Computed values

DD-r2SCAN predicts that Ir on Al's site in α-Al2O3 [R-3c] (net spin 2 μB at charge -2 and 1 μB at charge -3) (remark: one charge is never the lowest (negative U); the spin is unsure; such values missed their lab check) has a vertical photoionization energy for electron emission from charge state -3 of 4.52 eV and a vertical photoluminescence energy for hole capture at charge -3 of 5.62 eV. r2SCAN+rVV10 gives the reaction O-H* + O-HfI3* → (O)2HfI2* + HI (later ligand exchange; following O-H* + HfI4 → O-HfI3* + HI; the grafted Hf is bonded to one O and one OH of the surface) on OH-terminated amorphous SiO2 (4.1 OH/nm²) (1.45 nm² slab cell) (remark: one patch of a glass that a learned potential made) a Bader charge of reacting Hf (TS) of 2.37 e and a Bader charge of reacting I (TS) of -0.29 e. transition-state theory on RPBE gives a single Cu adatom on a 1-ML pseudomorphic Cu film on Ta(110) (remark: not checked against measurements; the adatom is metastable, as it's lower once it enters or rearranges the surface; the adatom is partly embedded, or the surface buckles under it; the added element's arrangement is assumed; the prefactor is assumed, and may be tenfold off; only a scale, as the barrier is under 3 kT) a surface-diffusion hop rate per path, lowest-barrier direction, 25 °C of 7.6e+11 s⁻¹, a surface-diffusion hop rate per path, lowest-barrier direction, 100 °C of 1.5e+12 s⁻¹, a surface-diffusion hop rate per path, lowest-barrier direction, 250 °C of 3.3e+12 s⁻¹ and a surface-diffusion hop rate per path, lowest-barrier direction, 400 °C of 5.5e+12 s⁻¹. RPBE at r2SCAN's lattice predicts that the C_O-H_i complex in monoclinic Ga2O3 (O site with CN = 3, q = -1, Cs defect geometry) has a C-H bond distance at the defect site of 1.084 Å. PBE0-D3(BJ) gives the gas-phase reaction Al(C2H5)2Br → AlH(C2H5)Br + C2H4 (remark: the same calculation in ωB97M-V missed its lab check) a ΔH_r(T = 298 K) of 139.4 kJ mol⁻¹ and a reaction entropy at 298 K and 1 bar of 152 J/(mol K). r2SCAN+rVV10 gives HBr adsorbed on Mo(110)-(2×1)-O with 0.5 ML O in threefold hollows (coverage 0.89 per nm², reacted: split into Br (on Mo) and H (on Mo), 1 Br-H bond opened) a net atomic (Bader) charge on the original adsorbate atoms of -0.85 e and a change in work function on adsorption (ΔΦ) of 0.02 eV. HSE06 + Boltzmann transport with a constant relaxation time predicts that YTe3 [Cmcm] (r2SCAN-optimized geometry with lattice parameters a < c < b) (remark: the same calculation in r2SCAN missed its lab check on Hall coefficients for a constant mean free path; without dispersion, so weakly bound layers or chains may lie too far apart; so anisotropic that a polycrystal's value can lie far from the mean; numerically unsure, as it hardly conducts in one direction) has a low-field ordinary Hall constant at 295 K for a field applied along the a direction (positive if hole-like) of -6.84 ×10⁻¹⁰ m³/C, a weak-field ordinary Hall coefficient at 295 K with the magnetic field along the b axis of 0.574 ×10⁻¹⁰ m³/C, a weak-field ordinary Hall constant at 295 K for a c-axis field (positive if hole-like) of -8.56 ×10⁻¹⁰ m³/C and an orientationally averaged weak-field ordinary Hall coefficient at 295 K of -4.94 ×10⁻¹⁰ m³/C. ωB97M-V//ωB97X-D3(BJ) gives gaseous CoCl2(OH2) (name: aquadichlorocobalt) a Co 3d character of the added electron's orbital in the dissociated anion of 68 %, a Co 4s character of the added electron's orbital in the dissociated anion of 28 % and a root-mean-square radius of the orbital occupied by the excess electron in the dissociated anion of 1.2 Å.